Calculated properties

Sr₂ZrTaO₆ (Fm3̄m) / LDA / density of states within about 0.2 eV of the Fermi energy 0.190 states/eV per atom